A (101) slab of H3OCdCl3 [Pnma] (Cl-terminated, with 2 Cl beneath, from the bulk band edges) was studied in r2SCAN+rVV10, where its VBM depth below vacuum equals 7.88 eV.

Within HSE06 hybrid DFT, a (010) slab of AgOF [P-1] (F-terminated, with Ag beneath, from the bulk band edges) is found to have a VBM depth below vacuum of 6.52 eV.

A (001) slab of ordered ZnTe0.2Se0.8 [I-4m2] (terminated by a half layer of Zn, with Se, Zn, Se, Zn, Se, Zn and Se beneath, from the bulk band edges) was studied in r2SCAN meta-GGA, where its VBM depth below vacuum equals 5.38 eV.

A (010) slab of RbOH (rubidium hydroxide) [Cmc2_1] (H-terminated, with O beneath, from the bulk band edges) was studied in HSE06 hybrid DFT, where its VBM depth below vacuum equals 4.67 eV.

Within HSE06 hybrid DFT, a (001) slab of MnPr2BaS5 [I4/mcm] (terminated by a half layer of S, with BaMn beneath, from the bulk band edges) (remark: 4f levels left out) is found to have a VBM depth below vacuum of 6.65 eV.

Within r2SCAN meta-GGA, a (001) slab of Bi6MgO16S2 [C2] (terminated by a half layer of O, with O beneath, from the bulk band edges) is found to have a VBM depth below vacuum of 7.07 eV.

Within r2SCAN meta-GGA, a (101) slab of Sn2MgO3 [Pnma] (terminated by Sn (out of SnO), with O (out of Sn2O), Sn, O, Mg, O, 2 Sn (out of Sn2O), O (out of SnO) and O beneath, from the bulk band edges) is found to have a VBM depth below vacuum of 4.98 eV.

A (001) slab of In2O5P [P-1] (O-terminated, with In and In beneath, from the bulk band edges) was studied in r2SCAN meta-GGA, where its VBM depth below vacuum equals 5.85 eV.